{"formula": "W2MoN3", "sg": "P3m1", "xc": "PET-MAD-S 1.6 (machine-learned potential)", "incompressibility [GPa]": 252}
{"formula": "TaSi3C4", "sg": "P3m1", "xc": "GFN1-xTB (tight binding)", "incompressibility [GPa]": 179}
{"formula": "Y3GaP4", "sg": "Pm-3m", "case": "on the lattice of Y3InP4", "xc": "PET-MAD-S 1.6 (machine-learned potential)", "incompressibility [GPa]": 75}
{"formula": "CuAgCl2", "sg": "P4/mmm", "xc": "PBE", "incompressibility [GPa]": 47}
{"formula": "Hf2TaC3", "sg": "P-3m1", "xc": "PET-OMAD-S (machine-learned potential)", "incompressibility [GPa]": 255}
{"formula": "Hf2Zr3O10", "sg": "I4/mmm", "xc": "MACE-MPA-0 (machine-learned potential)", "incompressibility [GPa]": 237}
{"formula": "KLaZr2O6", "sg": "Pmm2", "xc": "PBEsol", "incompressibility [GPa]": 144}
{"formula": "Sr2Hg4CdAl", "sg": "R-3m", "xc": "PET-OMAD-S (machine-learned potential)", "incompressibility [GPa]": 43}